Simulation summary

crystal, symmetry, system, theory, formation energy from the elements [eV atom⁻¹], expt.
Ca5Si6O17·5H2O, Cm, -, r²SCAN+rVV10, -2.50, Ca5Si6O17(H2O)5 (phase not stated): formation enthalpy -10392 kJ/mol (298 K)
FNbO2, Cc, no spin, r²SCAN+U+rVV10, -3.00, -
ZnGaSe2, P4/nmm, -, r²SCAN+rVV10, -0.48, -
FeO2Rb, P21, -, r²SCAN+U, -1.71, -
Fe4O7Sr, P63/m, -, r²SCAN+U, -1.96, -
Cu3FeGaO9Rh3, P3m1, -, r²SCAN+U+rVV10, -1.15, -
BiGeMo, Pm, -, r²SCAN+rVV10, 0.01, -
hexagonal FeInO3, P63/mmc, -, r²SCAN+U, -1.81, -
W3SiN6, P21, -, r²SCAN, -0.69, -
BaSc2Sn3, P6/mmm, -, r²SCAN, -0.67, -
BiO4Os, P21/c, -, HSE06, -1.04, -
F7GaGe, Pnna, -, r²SCAN+rVV10, -2.73, -
MgO6SnZr2, P21/m, -, r²SCAN+rVV10, -3.13, -
CoO4PdSr2, P4/mmm, -, r²SCAN+U, -2.03, -
TaWS4, Pmma, no spin, r²SCAN+rVV10, -1.05, -
Li2N11Sc6V2YZr, Pm, -, r²SCAN, -1.76, -
Ca2O5Y2, P21/m, -, r²SCAN, -3.52, -
As2Mn6Te3, Cmme, -, r²SCAN+rVV10, -0.49, -
GaNTi, P3m1, -, r²SCAN, -0.77, -
CuFeNiS4, Imma, -, r²SCAN+rVV10, -0.40, -
Re4IrC, Pmm2, -, r²SCAN, -0.12, -
Ir2Si3, P-4c2, -, r²SCAN, -0.36, -
Bi2O6Pt, P312, -, r²SCAN+rVV10, -1.00, -
N6P3Sc, Pca21, no spin, r²SCAN+rVV10, -0.99, -